At the B3LYP-D4/C-PCM with no outer waters level, aqueous [CeF4(H2O)3]⁻ (distorted capped trigonal prismatic, doublet) shows a shortest Ce–F bond distance of 2.248 Å, a greatest distance from Ce to a bonded F atom of 2.307 Å, a shortest Ce–O(water) distance of 2.784 Å and a d_max(Ce–OH2) of 2.942 Å.